DFT results

At the rev-vdW-DF2 level, a neutral native Hf interstitial in Hf4ZrS9Se in P3m1, #156 (supercell of 60 atoms) shows a calculated width of the largest electronic gap close to E_F of 0.212 eV and a calculated gap between the highest occupied and lowest unoccupied levels of 0.000 eV.
At the WC level, the (100) facet of LaOsGe3 in I4mm, #107 (8.8 Å thick film) (remark: doubtful) shows a DOS near E_F (about ±0.2 eV) of 0.534 states/eV per atom.
According to TM, Ag substituting for In (11-fold site) in BaAu4In6 in P-6m2, #187 (substitution level 1/18) (remark: doubtful: it includes the strain energy of another functional's geometry) has a ΔE_sub of 0.13 eV.
According to PET-OMat-S (machine-learned potential), the (001) facet of ordered Rb0.5Li0.5Br in P4/nmm, #129 (9.6 Å thick film) has a surface energy γ of 0.08 J/m².
According to r2SCAN, neutral antisite Fe on the Pt sublattice in Fe9Pt2Ni in P4/mmm, #123 (48-site supercell, all Δμ = 0 relative to the elemental phases) (remark: doubtful: it includes the strain energy of another functional's geometry) has a formation enthalpy of 0.89 eV.
At the r²SCAN+D3(BJ) level, Ti substituting for Sb (site 2 of 3) in hexagonal Sb2Te (substitution level 1/24) shows a DOS near E_F (about ±0.4 eV) of 0.213 states/eV per atom, a spin polarisation in the vicinity of the Fermi level of 40.56 %, a total spin magnetic moment of the cell of 1.276 μB and a max. atomic spin moment m_s of 1.070 μB.
At the HSE06 level, the (110) surface of cubic Cs2NaAlF6 in Fm-3m (9.1 Å film) shows a calculated band gap of 7.03 eV.
At the PBEsol level, Cd4MnS4Se in I-4, #82 shows an elastic stiffness coefficient c33 of 72.29 GPa, an elastic stiffness coefficient c44 of 24.32 GPa, a max. atomic spin moment m_s of 4.128 μB, a polycrystalline Poisson's ratio ν (Hill average) of 0.373, a longitudinal sound velocity v_l (polycrystalline) of 4.122 km s⁻¹ and a transverse sound velocity v_t of the polycrystalline aggregate of 1.857 km s⁻¹.